Calculated properties

Sc4Rb3CsS8 [R3m, No. 160]
functional: SG4
remark: doubtful: it includes the strain energy of another functional's geometry
ΔHf: -1.66 eV atom⁻¹

Ag2V3 [I4/mmm, No. 139]
functional: BEEF-vdW
remark: doubtful: it includes the strain energy of another functional's geometry
ΔHf: 0.18 eV atom⁻¹

K2RbFrBr2Cl2 [P2/m, No. 10]
functional: LAK
remark: doubtful: it includes the strain energy of another functional's geometry
ΔHf: -2.17 eV atom⁻¹

Ga3AlCd4As4S4 [R3m, No. 160]
functional: GGA-PBEsol
ΔHf: -0.50 eV atom⁻¹

SrSiVBiO8 [P3, No. 143]
functional: GGA-PBEsol
ΔHf: -2.08 eV atom⁻¹

AgCdAu6Mn [Cm, No. 8]
functional: r2SCAN meta-GGA
remark: doubtful: it includes the strain energy of another functional's geometry
ΔHf: -0.17 eV atom⁻¹

ordered TaSe0.25S2.75 [Pm, No. 6]
functional: DFT-LDA
remark: doubtful: it includes the strain energy of another functional's geometry
ΔHf: -1.10 eV atom⁻¹

Sr2SbAsO6 [C2/m]
functional: GGA-PBEsol
ΔHf: -2.10 eV atom⁻¹